Calculated properties

Formula; Case; Functional; Remark; (+1/0) charge transition level above the VBM of Si0.25Ge0.75 [eV]
a regular Si-Si bond with added F near the interface of SiO2 on relaxed Si0.25Ge0.75(001); 0.7 Å into the Si0.25Ge0.75 from interface 2; TASK; "one site in one model; a metastable level in HSE06; the same calculation in HSE06 missed its lab check"; 0.10